r2SCAN ΔSCF gives Sr on La's site next to interstitial H in rhombohedral LaAlO3 in R-3c (charge 0, atom: Al with 6 O at 1.81 to 2.06 Å, 2.0 Å from the defect) (remark: such values missed their lab check, which had only other elements) a core-level Al 2p binding-energy shift (relative to the perfect crystal) of 0.24 eV, an initial-state part of the Al 2p shift (relative to the perfect crystal) of 0.24 eV and a final-state (screening) part of the Al 2p shift (relative to the perfect crystal) of 0.00 eV.